[rev-vdW-DF2] acac adlayer on Al/Ir-terminated IrAl(110), 1.79 nm² cell, acac: acetylacetonate: φ (coverage 2.2 nm⁻²) = 4.15 eV, average net Bader charge on each adsorbate at 2.2 nm^-2 = -1.63 e, φ (coverage 2.8 nm⁻²) = 3.79 eV, average net Bader charge on each adsorbate at 2.8 nm^-2 = -1.50 e, φ (coverage 3.4 nm⁻²) = 2.69 eV, average net Bader charge on each adsorbate at 3.4 nm^-2 = -1.02 e
[r²SCAN] O_i at the asymmetric 86° GB (8 -9 1 5)/(4 -3 -1 -15), hcp Ru, site ranked 42 of 143 from the most stable by a learned potential, 0.97 solute atoms per nm² (remark: not checked against measurements): E_seg relative to the most stable site in bulk Ru (negative if bound) = -1.70 eV
[transition-state theory on rev-vdW-DF2//r2SCAN+rVV10] Al2O3 (amorphous, bare surface), reaction MoOCl4 → MoOCl3* + Cl*, 1.11 nm² cell, gas at 10 Pa (remark: this method missed its lab check on sticking probabilities; one patch of a glass that a learned potential made; the adsorbed molecule has a nearly broken bond): E_a(from adsorbed state, 250 °C) in the Arrhenius rate law = 0.81 eV, log10 k_fwd (k_fwd in s⁻¹, adsorbed reactant) at 250 °C = 5.1
[PBEsol ΔSCF on r2SCAN geometries] monoclinic hafnium dioxide, (V_O–Zr_Hf) defect complex, charge +2, on the O site with 3 Hf at 2.04 to 2.14 Å, atom: Hf with 6 O at 2.02 to 2.15 Å, 2.3 Å from the defect (remark: such values missed their lab check, which had only other elements; the frozen core may make Hf's shifts 10 to 20% too large): Hf 4f core-level shift relative to the perfect crystal = 0.54 eV
[HSE06 on r2SCAN geometries] a-InGaO (In:Ga = 1:2), Ga atom (bonded to 4 O; 2.94 Å from the defect) at interstitial H (charge -1; as a hydroxyl; nearest metals Ga at 2.4 Å, In at 2.5 Å, In at 2.8 Å, Ga at 2.9 Å and Ga at 3.0 Å) (remark: such values missed their lab check; a learned potential made the glass; it may ionize in a larger cell; metals trap two of the electrons, and in HSE06 such forms are almost never as stable as charge +1): gallium-71 quadrupolar coupling C_Q = 11.0 MHz
[HSE06 (partly with r2SCAN force constants) + T-matrix and Boltzmann transport] magnesium monoxide (MgO), Ni_Mg center, neutral, 2 unpaired electrons, 1e20 defects/cm³ (remark: the same calculation in r2SCAN missed its lab check; leaves out scattering by the defect's spin or reorientation): average rate of phonon scattering by defects at 2 THz from bond-stiffness changes alone = 0.013 ns⁻¹, average rate of phonon scattering by defects at 3 THz from bond-stiffness changes alone = 0.064 ns⁻¹, average rate of phonon scattering by defects at 4 THz from bond-stiffness changes alone = 0.19 ns⁻¹, average rate of phonon scattering by defects at 6 THz from bond-stiffness changes alone = 0.88 ns⁻¹, average rate of phonon scattering by defects at 8 THz from bond-stiffness changes alone = 5.9 ns⁻¹, average rate of phonon scattering by defects at 12 THz from bond-stiffness changes alone = 12 ns⁻¹
[transition-state theory on rev-vdW-DF2//r2SCAN+rVV10] bare Pt(111), etch step CH3F(g) → CH3 (on 1 Pt) + F (on 1 Pt) (CH3F breaking its C-F bond), 1.07 nm² cell (remark: not checked against measurements; its electronic state is in doubt): log10 of the reaction rate per free site (s⁻¹) from the gas at 1 Torr and 25 °C = -22.6, log10 of the reaction rate per free site (s⁻¹) from the gas at 1 Torr and 250 °C = -11.5, log10 of the reaction rate per free site (s⁻¹) from the gas at 1 Torr and 600 °C = -5.2, log10 of the rate constant (s⁻¹) from the adsorbed state at 25 °C = -16.4, log10 of the rate constant (s⁻¹) from the adsorbed state at 250 °C = -4.2
[DD-RSH-CAM] 4H-carborundum in P6_3mc, Re_Si center, on the 2b site with 4 C neighbours at a mean 1.89 Å: minimum stable charge state = -1 e